Computed values

HSE06 gives Zr substituting for Sr in SrSb2 (P21/m, No. 11) (1 in 8) (remark: doubtful: it includes the strain energy of another functional's geometry) a ΔE_sub of 1.7 eV.
r2SCAN predicts that Si substituting for As in BaAg4As2 (P42/mnm) (1 in 8) has a ΔE_sub of 1.1 eV.
r2SCAN gives Fe substituting for Cu in Ag2CuSnSe4 (I-4) (1 in 4) a ΔE_sub of -0.6 eV.
MS0 predicts that Au substituting for Pt in SrPt2GaAl (I-4m2, No. 119) (1 in 10) (remark: doubtful: it includes the strain energy of another functional's geometry) has a ΔE_sub of 0.5 eV.
MACE-MPA-0 (machine-learned potential) predicts that Al substituting for Ga in LiZn2GaSe4 (I-42m, No. 121) (1 in 4) has a ΔE_sub of -0.7 eV.
r2SCAN gives Cd substituting for Al (site 3 of 6) in ordered AlAs0.75Sb0.25 (Cm, No. 8) (1 in 24) (remark: doubtful) a ΔE_sub of 1.2 eV.
HSE06 predicts that Si substituting for Ge (9-fold site) in Sr2Au2Ge3 (P21/m, No. 11) (1 in 12) has a ΔE_sub of 0.2 eV.
r2SCAN+D3(BJ)-ATM predicts that K substituting for Ca in titanite-type CaGe2O5 (C2/c, No. 15) (1 in 4) has a ΔE_sub of 5.6 eV.
HSE06 predicts that Be substituting for Cu (site 1 of 2) in Cu3Nb2O8 (P-1, No. 2) (1 in 6) (remark: not the ground state; doubtful: it includes the strain energy of another functional's geometry) has a ΔE_sub of -2.7 eV.
PBEsol predicts that Hf substituting for La in La2Cu2O5 (P42/m, No. 84) (1 in 8) has a ΔE_sub of 0.0 eV.
AM05 gives Bi substituting for Al in RuAl2 (I4/mmm) (1 in 18) (remark: doubtful: it includes the strain energy of another functional's geometry) a ΔE_sub of 3.4 eV.
HSE06 predicts that In substituting for Ge in YGe (Pnma) (1 in 16) (remark: doubtful: it includes the strain energy of another functional's geometry) has a ΔE_sub of 0.9 eV.
vdW-DF2 gives Nb substituting for Ti (14-fold site) in Ti2Sn (P63/mmc, No. 194) (1 in 24) (remark: doubtful: it includes the strain energy of another functional's geometry) a ΔE_sub of 0.2 eV.
vdW-DF-C09 predicts that Li substituting for K in KV3O8 (P21/m, No. 11) (1 in 4) (remark: doubtful: it includes the strain energy of another functional's geometry) has a ΔE_sub of 1.0 eV.
HSE06 predicts that W substituting for Sc (next to 9 Ag and 1 Au) in Sc2AuAg3 (P4mm, No. 99) (1 in 8) has a ΔE_sub of 4.3 eV.
rev-vdW-DF2 predicts that Pb substituting for Ge (site 1 of 2) in Ge3Te4 (R-3m, No. 166) (1 in 12) (remark: doubtful: it includes the strain energy of another functional's geometry) has a ΔE_sub of -0.1 eV.